CoAg (R-3m), (10-10) facet, 4.7 Å slab by LDA -> work function Φ 4.83 eV
Mg$_{3}$RuC$_{4}$ (Immm), (100) facet, 5.1 Å slab by PBEsol -> mean nearest-neighbor separation 1.786 Å, height difference between the highest and lowest nuclei in the film 3.610 Å, minimum distance between any two atoms 1.297 Å